Calculated properties

crystal & space group & method & lowest optical phonon at the zone centre (negative if imaginary) [cm⁻¹] \\
\hline
Rb₄SnS₄ & P-43m & DFT (LDA) & 36.56 \\